1. strontium nitride chloride (R-3m, rhombohedral), neutral strontium monovacancy, +1% biaxial strain in the (0001) plane, 28-atom supercell: r2SCAN total spin magnetic moment of the cell 2 μ_B, largest local spin magnetic moment μ_spin 0.421 μ_B
2. ordered WSe1.5Te0.5 (P3m1, trigonal), arsenic at the selenium position (site 3 of 3), doped with 16.7% arsenic: PBEsol (remark: doubtful) total spin magnetic moment of the cell 0.058 μ_B, largest local spin magnetic moment μ_spin 0.023 μ_B
3. Al4InScN6 (Cm, monoclinic), cadmium at the aluminum position (site 2 of 2), substituted fraction x = 1/12: PBE total spin magnetic moment of the cell 1 μ_B, largest local spin magnetic moment μ_spin 0.441 μ_B
4. Ge5Si7 (P3m1, trigonal), neutral germanium monovacancy (site 1 of 5), 36-site supercell: PBEsol (remark: doubtful: the moment doesn't fit the electron count, so bands are partly filled on this k-mesh) total spin magnetic moment of the cell 0.729 μ_B, largest local spin magnetic moment μ_spin 0.101 μ_B
5. Cd2AsI (R3m, rhombohedral), neutral cadmium monovacancy (4-fold site), 28-site supercell: B3LYP total spin magnetic moment of the cell 2 μ_B, largest local spin magnetic moment μ_spin 0.236 μ_B
6. gallium(II) sulfide (R-3m, rhombohedral), carbon at the gallium position, doped with 7.14% carbon: r2SCAN+D3(BJ) total spin magnetic moment of the cell 1 μ_B, largest local spin magnetic moment μ_spin 0.195 μ_B
7. ordered In0.5Al0.5P0.5Sb0.5 (P1, triclinic), iron at the aluminum position (site 3 of 3), substituted fraction x = 1/6: optB88-vdW (remark: doubtful: the moment doesn't fit the electron count, so bands are partly filled on this k-mesh) total spin magnetic moment of the cell 3.838 μ_B, largest local spin magnetic moment μ_spin 3.082 μ_B
8. Cs2SiSe3 (C2/m, monoclinic), aluminum at the silicon position, doped with 25% aluminum: r2SCAN (remark: doubtful: the moment doesn't fit the electron count, so bands are partly filled on this k-mesh) total spin magnetic moment of the cell 0.863 μ_B, largest local spin magnetic moment μ_spin 0.156 μ_B
9. Li2PNO6 (R32, rhombohedral), platinum at the lithium position, doped with 25% platinum: r2SCAN total spin magnetic moment of the cell 1.08 μ_B, largest local spin magnetic moment μ_spin 0.955 μ_B
10. wurtzite-stannite Cu2CdGeS4 (Pmn21), Br substituting for S (site 2 of 3), 12.5% Br: HSEsol (remark: doubtful) total spin magnetic moment of the cell 0.250 μ_B, largest local spin magnetic moment μ_spin 0.057 μ_B
11. Bi5SbSe6 (P3m1, trigonal), tin at the bismuth position (site 3 of 5), substituted fraction x = 1/15: PBE+D3(BJ) (remark: doubtful) total spin magnetic moment of the cell 0.483 μ_B, largest local spin magnetic moment μ_spin 0.033 μ_B
12. cadmium metastannate (R32, rhombohedral), indium at the tin position, substituted fraction x = 1/6: PBE+D3(BJ) total spin magnetic moment of the cell 0.999 μ_B, largest local spin magnetic moment μ_spin 0.142 μ_B